formula & theory & remark & result \\
\hline
reaction 1/2 [RhCl(CO)2]2(g) + 1/2 HCOOH(g) → Rh(s) + 1/2 CO2(g) + 2 CO(g) + HCl(g) & r²SCAN+rVV10//rev-vdW-DF2 & this method missed its lab check, putting depositions too far uphill & Gibbs reaction energy at 200 °C, all gases at 1 bar each 0.03 eV; Gibbs reaction energy at 300 °C, all gases at 1 bar each -0.31 eV; Gibbs reaction energy at 400 °C, all gases at 1 bar each -0.64 eV \\
RuH$_2$(PF$_3$)$_4$(g) + 4 O$_3$(g) → Ru(s) + 4 POF$_3$(g) + H$_2$(g) + 4 O$_2$(g) & r²SCAN+rVV10//rev-vdW-DF2 & this method missed its lab check, putting depositions too far uphill & Gibbs reaction energy at 200 °C, all gases at 1 bar each -19.09 eV; Gibbs reaction energy at 300 °C, all gases at 1 bar each -19.61 eV; Gibbs reaction energy at 400 °C, all gases at 1 bar each -20.12 eV \\
reaction NiCp2(g) + SiCl4(g) + 3 H2(g) → NiSi(s) + 2 CpH(g) + 4 HCl(g) & RPBE//rev-vdW-DF2 & this method missed its lab check, putting depositions too far uphill & Gibbs reaction energy at 200 °C, all gases at 1 bar each 0.09 eV; Gibbs reaction energy at 300 °C, all gases at 1 bar each -0.10 eV; Gibbs reaction energy at 400 °C, all gases at 1 bar each -0.28 eV \\
reaction Ni(PF3)4(g) + 1/2 [Al(N(CH3)2)3]2(g) → NiAl(s) + 4 PF3(g) + 3 CH3NCH2(g) + 3/2 H2(g) & r²SCAN+rVV10//rev-vdW-DF2 & this method missed its lab check, putting depositions too far uphill & Gibbs reaction energy at 300 °C, all gases at 1 bar each -0.11 eV \\
the reaction 13/2 [Al(N(CH3)2)3]2(g) + 12 Ti(CH3)Cl3(g) → Ti3Al(s) + 12 Al(N(CH3)2)2(CH3)(g) + 9 TiCl4(g) + 15/2 HN(CH3)2(g) + 15/2 CH3NCH2(g) & r²SCAN+rVV10//rev-vdW-DF2 & this method missed its lab check, putting depositions too far uphill & Gibbs reaction energy at 400 °C, all gases at 1 bar each 4.18 eV \\
reaction Al(C2H5)3(g) + 1/3 [CuI]3(g) → Cu(s) + Al(C2H5)2I(g) + 1/2 C2H4(g) + 1/2 C2H6(g) & RPBE//rev-vdW-DF2 & this method missed its lab check, putting depositions too far uphill & Gibbs reaction energy at 200 °C, all gases at 1 bar each -1.10 eV; Gibbs reaction energy at 300 °C, all gases at 1 bar each -1.17 eV; Gibbs reaction energy at 400 °C, all gases at 1 bar each -1.23 eV \\